DFT results

low-density non-crystalline InGaZnO4 (mass density 5.53 g/cm³), In atom (bonded to 5 O at 2.11 to 2.15 Å), defect-free quenched configuration #6 by LAK on r²SCAN geometries (remark: such values missed their lab check, which had only other elements; a learned potential made the glass) -> quadrupole coupling C_Q of ¹¹⁵In 185 MHz